Calculated properties

Crystal & Symmetry & Case & Theory & Remark & Result \\
\hline
C3 Hf1 Sn2 & #156 & - & DFT-PBEsol & - & elastic constant C13 77.31 GPa; elastic constant C33 263.1 GPa; elastic constant C44 45.61 GPa; Poisson's ratio (Hill average) 0.303; longitudinal speed of sound in a polycrystal 5.379 km/s; transverse speed of sound in a polycrystal 2.860 km/s \\
Ca1 Sn2 Te3 & #164 & - & TPSS & - & computed smallest direct gap 0.668 eV \\
K1 O4 Ta1 Tl2 & #8 & ε_biax = -1.5% in the (001) plane & DFT (r2SCAN) & - & longest distance from K to its first shell of neighbours 2.741 Å; strain normal to the (001) plane 0.862 % \\
Ga1 I2 In1 Se2 & #8 & +1.5% (010) biaxial strain, out-of-plane dimension fixed & r²SCAN+D3(BJ) & - & computed band gap 1.51 eV \\
AlB2-type hafnium diboride & - & under uniaxial strain of +1% in the [1-100] direction & DFT-PBEsol & - & lowest optical phonon at the zone centre (negative if imaginary) 443.5 cm⁻¹ \\
cubic zinc peroxide & - & ε_biax = +1% in the (110) plane & r²SCAN+D4 & - & volume 9.7 Å³/atom \\
Ni1 Pt2 Ru1 & #225 & - & DFT (r2SCAN) & doubtful & volume 14.2 Å³/atom \\
manganese metasilicate & #148 & ε_biax = +0.8% in the (0001) plane & r²SCAN+rVV10 & - & largest spin moment on one atom 4.495 μB \\
HfGe3O8 & C2/m & - & DFT-PBEsol & without LO-TO splitting & top optical phonon 801 cm-1 \\
Au3 C6 Li1 Na2 & #155 & - & DFT (r2SCAN) & - & energy of formation 0.16 eV/atom \\
Li2 Rb2 Te4 Zr1 & #21 & - & DFT (LDA) & - & energy of formation -1.05 eV/atom \\
K1 Nb1 Te2 & #187 & - & DFT-PBEsol & without LO-TO splitting & top optical phonon 263 cm-1 \\
Bi1 N1 O1 Sr4 & #107 & - & DD-r²SCANH & - & computed band gap 1.29 eV \\
ScNi2Pb & Fm-3m & - & hybrid DFT (HSE06) & - & energy of formation -0.40 eV/atom \\
Mg4RhCu & I422 & +6.75% shear strain between [110] and [001] & revTPSS & - & density of states within about 0.2 eV of the Fermi level 0.271 states/eV per atom \\
Ag1 Sn2 & #140 & - & DFT-PBEsol & - & phonon-limited resistivity at 300 K 18.5 μΩ cm \\